At the DFT-PBE level, antiferrodistortive SrTiO3 (biaxially strained by -2.4% in the (001) plane) (remark: doubtful) shows a harmonic mean of the directional hole effective masses of 3.248 m_e.
According to DFT-PBE, Au1 Cs3 Se1 (P63/mmc, no. 194) has a harmonic mean of the directional hole effective masses of 2.898 m_e.
At the TPSS level, anti-Ruddlesden–Popper Ca4As2O (I4/mmm, no. 139) shows a harmonic mean of the directional hole effective masses of 0.411 m_e.
At the DFT-PBEsol level, TiSiC2 (P63mc) shows a harmonic mean of the directional hole effective masses of 0.741 m_e.
According to PBE+D3(BJ), ordered Hf0.5Zr0.5S2 (P-3m1, no. 164) (biaxially strained by -1.2% in the (0001) plane) has a harmonic mean of the directional hole effective masses of 0.622 m_e, a ΔE vs. the undeformed cell of 3.482 meV per atom and a mean in-plane stress (negative in compression) of -2.092 GPa.
According to DFT-PBEsol, Cd1 O6 Zn5 (Pmm2, no. 25) has a harmonic mean of the directional hole effective masses of 0.270 m_e.
According to r2SCAN+rVV10, H4 Mg3 O5 (P-3m1, no. 164) has a harmonic mean of the directional hole effective masses of 1.269 m_e.
At the rev-vdW-DF2 level, Cl1 Ga2 P1 (P-6m2, no. 187) shows a harmonic mean of the directional hole effective masses of 0.981 m_e.
According to DFT (r2SCAN), C1 Cs1 N1 (Amm2, no. 38) has a harmonic mean of the directional hole effective masses of 1.990 m_e.
At the RPBE level, ordered SrHf0.5Ti0.5O3 (P4/mmm, no. 123) (remark: doubtful) shows a harmonic mean of the directional hole effective masses of 1.361 m_e.
At the DFT-PBEsol level, ordered In0.5Sc0.25Al0.25N (I-4, no. 82) (in the In2GaAlN4 lattice) (remark: doubtful) shows a harmonic mean of the directional hole effective masses of 1.894 m_e.
At the BLYP level, Hf3 N8 Sn3 (R3, no. 146) (remark: doubtful) shows a harmonic mean of the directional hole effective masses of 3.116 m_e.